Computed values

Calculations on Cu2MgSiTe3Se (Cm) with r2SCAN+rVV10 yield an E_f of -0.38 eV per atom.
Calculations on Ta5Mo4Co (P4/mmm) with DFT (PBEsol) yield an E_f of -0.17 eV per atom.
With the study of doping limits (r2SCAN, against HSE06's band edges), we obtain for PrSrLiTeO6 (Cm) an E_CBM − E_pin for n-type doping of 2.60 eV and a lowest Fermi level attainable by p-type doping, referenced to the VBM of 2.10 eV.
Calculations on Pd5KAs3 (Cmcm) with RPBE (remark: −0.70 eV on another face) yield a DFT-RPBE ΔΔE_ads(H − O) of -1.47 eV.
With r2SCAN meta-GGA, we obtain for CuZrGe (Pnma) a magnetic moment of 0.00 μB per atom.
With r2SCAN meta-GGA, we obtain for Al3ZnTi2 (Cmmm) a calculated band gap of 0.00 eV.
Calculations on N_i in CuVTi (P4/nmm) with r2SCAN meta-GGA yield a binding energy of a single interstitial N atom of 3.37 eV, a volume occupied by a single inserted N atom of 4.2 Å^3 and a change in total magnetization of the cell upon insertion of one N atom of 0.00 μ_B.
With r2SCAN meta-GGA, we obtain for MoZr3Ba2F20 (P1) (remark: the magnetic order is undecided) a magnetic moment of 0.08 μB per atom.
With r2SCAN+U, we obtain for FeCu7Y24O48 (P-1) an average volume per atom of 12.9 Å³/atom.
Calculations on SnHgNa2S4 (I-4) with r2SCAN+rVV10 yield an average volume per atom of 26.1 Å³/atom.
Calculations on BiCaLi (Pnma) with r2SCAN meta-GGA yield a calculated band gap of 0.93 eV.
With r2SCAN+U, we obtain for the FeO (10-1) surface (C2/c) a ΔE_H* (anion site) of 1.37 eV.
Calculations on wadeite (ZrK2Si3O9) with HSE06 hybrid DFT yield a calculated band gap of 6.60 eV.
With r2SCAN meta-GGA, we obtain for MoSn6La17O36 (P1) (remark: the magnetic order is undecided) a largest atomic magnetic moment of 1.52 μ_B, a Js of 0.03 T and an energy advantage of parallel spin alignment over the best alternative arrangement of 0.0 meV per magnetic atom.
Calculations on In4Ir2Gd3 (P-6) with r2SCAN meta-GGA yield a magnetic moment of 2.42 μB per atom.
Calculations on C14 Laves phase Fe2Nb with r2SCAN meta-GGA yield an E_f of -0.02 eV per atom. Experiment gives Fe2Nb (P63/mmc) a formation enthalpy of -61.4 kJ/mol, or -0.212 eV/atom (C14).